With r2SCAN with HSE06 band edges, we obtain for S on F's site in LiAsF6 [R-3] (remark: further charges may be stable) a zero-phonon transition energy for hole capture by the q = -1 defect of 6.07 eV, a reorganisation energy λ for hole capture by a centre of charge -1 of 1.37 eV, a ⟨ħω⟩ (h⁺ capture, initial q = -1) of 59 meV, a lower-bound Huang-Rhys factor for capture of a hole by the defect with charge -1 of 23.4, a classical activation energy for non-radiative capture of a hole by the defect with charge -1 of 4.02 eV and a PL peak position for radiative hole capture by the -1 charge state of 4.70 eV.
With r2SCAN meta-GGA, we obtain for a neutral arsenic vacancy defect in monoclinic As3 W2 [C2/m] (Wyckoff position 4i (0.39, 0, 0.87), As-rich limit) an E_form of 2.11 eV.
Calculations on tetragonal C4 Nb1 Ti4(110) surface [I4/m] (outermost layer half a layer of Nb, subsurface TiC) with r2SCAN meta-GGA yield a surface energy γ of 2.88 J/m2.
Calculations on tin replacing indium in trigonal In2 O9 Sc4 [P-3c1] (under the most favorable growth conditions for the defect) with r2SCAN with HSE06 band edges yield a ΔEf(q = +1) with the Fermi energy at the VBM of -3.22 eV and a ΔEf(q = -1) with the Fermi energy at the VBM of 5.40 eV.
Calculations on lacunar spinel GaMo4Se8(311) surface (outermost layer Mo (out of GaMo), subsurface 2 Se and Mo, from the bulk band edges) with r2SCAN meta-GGA yield an EA of 3.90 eV.
Calculations on hexagonal Fe1 Nb4 S8(10-10) surface [P63/mmc] (outermost layer half a layer of Nb, subsurface 2 S, 2 S, FeNb2, 2 S, 2 S, 2 Nb and 2 S) with r2SCAN meta-GGA yield a surface energy γ of 1.16 J/m2.
Calculations on migration of the copper interstitial in orthorhombic As1 Cu3 S4 [Pmn21] (ion charge: 1, path: the easiest) with r2SCAN on a learned potential's paths yield a diffusion energy barrier of 0.08 eV.
Calculations on a disordered solid solution of ScxY1−xSi (x = 0.733) [Cmcm] with r2SCAN meta-GGA yield an atomic volume of 19.1 Å³/atom.